LDA+U gives the gallium cobalt fluoride GaCoF6 [R-3] (+1.5% uniaxial strain along [0001]) a degree of spin polarisation around EF of -100 % and a maximum site-projected spin moment of 3.210 μB.
DFT (PBEsol) gives the Ce-Pt-Zn compound CePt2Zn3 [P6/mmm] a degree of spin polarisation around EF of 50.17 %.
WC predicts that Ag2Cu2O3 [I41/amd] (at 6 GPa) has a degree of spin polarisation around EF of 3.61 %.
DFT (PBEsol) predicts that the Ti-Co-Cu compound Ti3Co2Cu2 [I4/mmm] (at 3 GPa) has a degree of spin polarisation around EF of -28.45 % and a maximum site-projected spin moment of 0.407 μB.
BEEF-vdW predicts that the manganese gallium selenide Mn2Ga2Se5 [P-3m1] (remark: not the ground state; doubtful) has a degree of spin polarisation around EF of 22.39 %.
DFT (LDA) gives Ba2CoB2O6 [R-3m] a degree of spin polarisation around EF of -99.83 % and a maximum site-projected spin moment of 2.516 μB.
DFT (LDA) predicts that Y2Co5P2 [P4/mmm] has a degree of spin polarisation around EF of -18.09 % and a maximum site-projected spin moment of 0.229 μB.
revTPSS predicts that HFeOSe [Pm] (remark: doubtful) has a degree of spin polarisation around EF of 20.97 %.